wurtzite gallium(III) nitride, substitutional potassium impurity at the gallium site, charge +1, spin 3/2, about Cs symmetry, nucleus: K with 5 N at 2.36 to 3.20 Å, part of the defect, 2.36 Å from the atom with the most spin | r2SCAN on HSE06 geometries (remark: a state with opposed spins is lower; the ground state is unsure; the isotropic part lacks core polarization) | isotropic ³⁹K hyperfine coupling a 12.3 MHz | b for ³⁹K (A∥ = a + 2b) -1.20 MHz
β-Ga2O3 [C2/m], K on Ga's site, charge -1, spin 1/2, on the Ga site with 6 O at a mean 2.00 Å, about C1 symmetry, nucleus: K with 7 O at 2.29 to 2.99 Å, part of the defect, 2.35 Å from the atom with the most spin | DFT-HSE06 (remark: this charge is never the stable one; the isotropic part lacks core polarization) | isotropic ³⁹K hyperfine coupling a 8.98 MHz | b for ³⁹K (A∥ = a + 2b) 4.86 MHz